Within HISS, tetragonal V$_{2}$CO (I4$_{1}$/amd) (in the Ti$_{2}$CO lattice) is found to have a computed band gap of 0.00 eV. tetragonal TaMoIr$_{2}$ (I$\bar{4}$m2) (in the TaFeIr$_{2}$ lattice) was studied in PBEsol+SOC, where its computed band gap equals 0.00 eV.